Computed values

formula  space group  case  functional  result
TaWMo5  I4mm, No. 107  -  r²SCAN  mean density of states in a window of roughly ±0.4 eV centred on EF 0.451 states/eV per atom
Ti2NbRh2Cu2Al  Pmm2, No. 25  -  LDA  mean density of states in a window of roughly ±0.4 eV centred on EF 0.804 states/eV per atom
Ba2SrIn  P4mm, No. 99  C(i) (q = 0), 32-atom supercell  r2SCAN+SOC  mean density of states in a window of roughly ±0.4 eV centred on EF 1.038 states/eV per atom
Ba4AgIn  P4/mmm, No. 123  Cd(Ag), 1-in-4 replacement  r²SCAN  mean density of states in a window of roughly ±0.4 eV centred on EF 0.971 states/eV per atom
RhCo3N  Pm-3m, No. 221  Co(Rh) (q = 0), 40-atom supercell  LDA  mean density of states in a window of roughly ±0.4 eV centred on EF 1.391 states/eV per atom; spin polarisation near the Fermi level -42.88 %; total magnetic moment per cell 43.65 μ_B; maximum spin magnetic moment on a single atom 1.942 μ_B
L12 PtCu3  -  Ag(Pt), 1-in-8 replacement  HSE12s  mean density of states in a window of roughly ±0.4 eV centred on EF 0.201 states/eV per atom
Hf3S2SeTe3  Cm, No. 8  Te(S) (q = 0) (site 2 of 2), 27-atom supercell  HSE06+D3(BJ)  mean density of states in a window of roughly ±0.4 eV centred on EF 0.087 states/eV per atom
TiPtSi2  Pmn21  -  GGA-PBEsol  mean density of states in a window of roughly ±0.4 eV centred on EF 0.488 states/eV per atom
Ni5Ge  Cmme, No. 67  -  AM05  mean density of states in a window of roughly ±0.4 eV centred on EF 1.461 states/eV per atom; maximum spin magnetic moment on a single atom 0.009 μ_B
SrRu2P2  I4/mmm, No. 139  B(i) (q = 0), 25-atom supercell  r2SCAN-L  mean density of states in a window of roughly ±0.4 eV centred on EF 0.349 states/eV per atom
Mo3VS7Te  Pm, No. 6  -  r2SCAN+D3(BJ)  mean density of states in a window of roughly ±0.4 eV centred on EF 0.352 states/eV per atom
molybdenum mononitride  P3m1, No. 156  Ga(Mo), 1-in-18 replacement  GGA-PBEsol  mean density of states in a window of roughly ±0.4 eV centred on EF 0.523 states/eV per atom
Y2Co3Ge  P63/mmc  -  r²SCAN  mean density of states in a window of roughly ±0.4 eV centred on EF 1.131 states/eV per atom
Cs2TcCl4I2  I4/mmm, No. 139  V(Cs) (q = 0), 36-atom supercell  MS1  mean density of states in a window of roughly ±0.4 eV centred on EF 0.893 states/eV per atom
Y9Sn3PTe5  C2, No. 5  two dopants in close proximity  HSE  mean density of states in a window of roughly ±0.4 eV centred on EF 0.227 states/eV per atom
Ti4N2PSb  P-6m2, No. 187  -  LAK  mean density of states in a window of roughly ±0.4 eV centred on EF 0.517 states/eV per atom
Pd3Au3Ga2  P-62m, No. 189  Ni(Pd), 1-in-9 replacement  r2SCAN+rVV10  mean density of states in a window of roughly ±0.4 eV centred on EF 0.381 states/eV per atom
HfMoO4  Cmmm, No. 65  V(O) (q = 0) (next to 1 Hf and 2 Mo), 24-atom supercell  LDA  mean density of states in a window of roughly ±0.4 eV centred on EF 0.788 states/eV per atom; total magnetic moment per cell 0.001 μ_B; maximum spin magnetic moment on a single atom 0.000 μ_B
SnPt4Se10  P-3m1, No. 164  V(Se) (q = 0) (site 4 of 5), 45-atom supercell  TASK  mean density of states in a window of roughly ±0.4 eV centred on EF 0.179 states/eV per atom
Y2PdGa  Fm-3m, No. 225  -  mBEEF  mean density of states in a window of roughly ±0.4 eV centred on EF 0.571 states/eV per atom
MoW6Al  C2/m, No. 12  -  r2SCAN+SOC  mean density of states in a window of roughly ±0.4 eV centred on EF 0.500 states/eV per atom
Nb3Mo5  Im-3m, No. 229  -  LDA (VWN)  mean density of states in a window of roughly ±0.4 eV centred on EF 0.583 states/eV per atom
Ti3ZnCN  P-3m1  Se substituting for C, 1 in 8  GGA-PBEsol  mean density of states in a window of roughly ±0.4 eV centred on EF 0.466 states/eV per atom
TaWS2Se2  R3m, No. 160  V(W) (q = 0), 24-atom supercell  rVV10  mean density of states in a window of roughly ±0.4 eV centred on EF 0.662 states/eV per atom